DFT results

- protonolysis reaction In(CH3)3(g) + N2H4(g) → In(NH2NH)(CH3)2(g) + CH4(g): ωB97X-D3(BJ) entropy change of the reaction at 298 K and 1 bar -30.5 J/(mol K), vibrational zero-point term in ΔrH -2.0 kJ/mol
- the gas-phase protolysis TaBr5 + HI → TaBr4I + HBr: ωB97X-D3(BJ) entropy change of the reaction at 298 K and 1 bar 7.6 J/(mol K), vibrational zero-point term in ΔrH 1.3 kJ/mol